NiAl [P-6m2] / PBE / mass density: 5.642 g/cm^3 / average nearest-neighbour interatomic distance: 2.486 Å / unit cell dimension a: 2.764 Å / unit cell dimension c: 3.812 Å / average distance from the Al site to its 12 nearest neighbors: 2.625 Å [experiment: NiAl (B2, Pm-3m): density = 5.9 g/cm³ (approximate)]
Mo4GaSe4S4 [Cm], [001] axis strained uniaxially by -1.5% / PBEsol / maximum site-projected spin moment: 0.135 μB / ΔE vs. the undeformed cell: 1.597 meV atom⁻¹ / uniaxial stress (tension positive): -1.962 GPa
MoRu11 [R32], [1-100] axis strained uniaxially by +1% / PET-OMAD-S (machine-learned potential) / ΔE vs. the undeformed cell: 1.872 meV atom⁻¹ / uniaxial stress (tension positive): 4.421 GPa
Li2Ag4O3 [P-3m1] / MACE-MPA-0 (machine-learned potential) (remark: doubtful: it includes the strain energy of another functional's geometry) / ΔE_f: -0.54 eV per atom
Li2AuGa [F-43m] / LDA / density of electronic states g(E) within roughly 0.2 eV on either side of the Fermi level: 0.284 states/eV per atom / Fermi-surface average of v_F: 10.69 10⁵ m/s
Pt3NiAl4 [R3], biaxially strained by -0.5% in the (0001) plane / PBEsol / relative change in the (0001) interplanar spacing: 0.468 %
Ag3In [Cmmm] / LDA (remark: doubtful: it includes the strain energy of another functional's geometry) / total energy with respect to the Cm structure: 72.65 meV atom⁻¹
magnesium dihydride (MgH2) [Pa-3] / LAK / E − E_rutile: 50.98 meV atom⁻¹
Ta2F [Fmmm] / LAK / volume per atom: 16.7 Å3/atom
In2AlGaO6 [R3], at 6 GPa / PBEsol / theoretical minimum direct energy gap: 2.327 eV
LiC [Immm], biaxially strained by -1% in the (001) plane / GLLB-SC / hole effective mass m_h* harmonically averaged over directions: 2.025 m_e
SnSSe [I212121] / PBE+D3(BJ) / ΔE_f: -0.35 eV per atom